Calculated properties

At the DFT (r2SCAN) level, a Sc_{C} center in 4H-silicon carbide (P6₃mc) (4H, h C site, q=+3, 2 unpaired electrons, Sc off-site, akin to an interstitial beside a vacancy) shows a Sc–C distance (3rd to 4th nearest C among the neighbors of Sc and of its initial site) of 2.44 angstrom, a longitudinal spring constant between scandium and its 3rd through 4th nearest carbon atoms among the neighbors of its relaxed and initial positions of 2.2 eV/Å², a Sc–Si distance (4th to 5th nearest Si among the neighbors of Sc and of its initial site) of 2.48 angstrom, a Sc–Si stretching force constant for the 4th to 5th nearest Si among the neighbors of Sc and of its initial site of 8.2 eV/Å², a 6th shortest Sc···Si contact distance among Si atoms adjacent to Sc or to its initial position of 3.31 angstrom and a radial force constant for the 6th shortest Sc–Si contact (counting Si atoms neighbouring Sc or its unrelaxed site) of -0.5 eV/Å².